formula, symmetry, theory, result
In4Rh5Ta, "P4/mmm, tetragonal", r²SCAN, "electrons per atom (filled shells, Ta 5d) 3.7; band centre from the Fermi level (filled shells, Ta 5d) -3.30 eV; electrons per atom (filled shells, Rh 4d) 8.4; band centre from the Fermi level (filled shells, Rh 4d) -2.69 eV; electrons per atom (filled shells, In 5s) 1.0; band centre from the Fermi level (filled shells, In 5s) -6.95 eV"
Ga8Cu3Mo2, "I-43d, cubic", r²SCAN, "electrons per atom (filled shells, Ga 4p) 2.1; band centre from the Fermi level (filled shells, Ga 4p) -3.90 eV"
C10H12O2, "P-1, triclinic", r2SCAN+rVV10, "electrons per atom (filled shells, C 2p) 2.9; band centre from the valence band top (filled shells, C 2p) -3.64 eV; electrons per atom (filled shells, H 1s) 0.6; band centre from the valence band top (filled shells, H 1s) -5.06 eV; electrons per atom (filled shells, O 2p) 4.7; band centre from the valence band top (filled shells, O 2p) -3.39 eV"
ZnRhRuTi, "P4mm, tetragonal", r²SCAN, "electrons per atom (filled shells, Ti 3d) 2.7; band centre from the Fermi level (filled shells, Ti 3d) -2.36 eV; electrons per atom (filled shells, Ru 4d) 7.6; band centre from the Fermi level (filled shells, Ru 4d) -2.09 eV; electrons per atom (filled shells, Rh 4d) 8.5; band centre from the Fermi level (filled shells, Rh 4d) -2.58 eV"
BiTl3Cl6, "P4_2/m, tetragonal", r2SCAN+rVV10, "electrons per atom (filled shells, Cl 3p) 5.4; band centre from the valence band top (filled shells, Cl 3p) -1.90 eV"
Ag4PdF5, I4/m, r²SCAN, "electrons per atom (filled shells, Ag 4d) 9.9; band centre from the Fermi level (filled shells, Ag 4d) -2.73 eV; electrons per atom (filled shells, Pd 4d) 8.3; band centre from the Fermi level (filled shells, Pd 4d) -2.16 eV; electrons per atom (filled shells, F 2p) 5.7; band centre from the Fermi level (filled shells, F 2p) -4.58 eV"
ScCuBaSe3, "Cmcm, orthorhombic", r²SCAN, "electrons per atom (filled shells, Ba 5p) 6.0; band centre from the valence band top (filled shells, Ba 5p) -13.35 eV; electrons per atom (filled shells, Cu 3d) 9.7; band centre from the valence band top (filled shells, Cu 3d) -2.11 eV; electrons per atom (filled shells, Sc 3d) 1.7; electrons per atom (filled shells, Se 4p) 5.0"
MnGeO4, "Cmmm, orthorhombic", r2SCAN+U, "electrons per atom (filled shells, O 2p) 5.0; band centre from the valence band top (filled shells, O 2p) -3.41 eV"
CuCo, "R-3m, rhombohedral", r²SCAN, "electrons per atom (filled shells, Co 3d) 7.8; band centre from the Fermi level (filled shells, Co 3d) -2.70 eV; electrons per atom (filled shells, Cu 3d) 9.8; band centre from the Fermi level (filled shells, Cu 3d) -3.12 eV"
ZnAl2Se2S2, C2, r²SCAN, "electrons per atom (filled shells, Zn 3d) 10; band centre from the valence band top (filled shells, Zn 3d) -6.20 eV; electrons per atom (filled shells, Al 3p) 1.6; electrons per atom (filled shells, Se 4p) 4.7; band centre from the valence band top (filled shells, Se 4p) -2.08 eV; electrons per atom (filled shells, S 3p) 4.9"
Bi2SiO5 (bismuth metasilicate), "Pnma, orthorhombic", r²SCAN, "electrons per atom (filled shells, Bi 6s) 1.8; band centre from the valence band top (filled shells, Bi 6s) -8.36 eV; electrons per atom (filled shells, Bi 6p) 1.3; band centre from the valence band top (filled shells, Bi 6p) -4.05 eV; electrons per atom (filled shells, Si 3p) 0.9; band centre from the valence band top (filled shells, Si 3p) -5.00 eV"
RuZr4Sc, "C2/m, monoclinic", r²SCAN, "electrons per atom (filled shells, Sc 3d) 1.7; band centre from the Fermi level (filled shells, Sc 3d) -1.35 eV; electrons per atom (filled shells, Zr 4d) 3.1; band centre from the Fermi level (filled shells, Zr 4d) -1.64 eV; electrons per atom (filled shells, Ru 4d) 7.4; band centre from the Fermi level (filled shells, Ru 4d) -2.47 eV"
NiCd2TeO6, "P2_1/c, monoclinic", r2SCAN+U, "electrons per atom (filled shells, Te 5p) 1.2; band centre from the valence band top (filled shells, Te 5p) -5.51 eV; electrons per atom (filled shells, O 2p) 5.2; band centre from the valence band top (filled shells, O 2p) -2.56 eV"
C9H14N4O4, P21, r2SCAN+rVV10, "electrons per atom (filled shells, N 2p) 3.6; band centre from the valence band top (filled shells, N 2p) -4.62 eV"
NbVW, Cmme, r²SCAN, "electrons per atom (filled shells, Nb 4d) 4.3; band centre from the Fermi level (filled shells, Nb 4d) -1.88 eV; electrons per atom (filled shells, V 3d) 3.9; band centre from the Fermi level (filled shells, V 3d) -1.36 eV; electrons per atom (filled shells, W 5d) 5.0; band centre from the Fermi level (filled shells, W 5d) -2.38 eV"
GaPt4Sc2Si, "Amm2, orthorhombic", r²SCAN, "electrons per atom (filled shells, Sc 3d) 1.8; band centre from the Fermi level (filled shells, Sc 3d) -2.54 eV; electrons per atom (filled shells, Pt 5d) 9.0; band centre from the Fermi level (filled shells, Pt 5d) -3.67 eV; electrons per atom (filled shells, Ga 4s) 1.2; band centre from the Fermi level (filled shells, Ga 4s) -7.23 eV"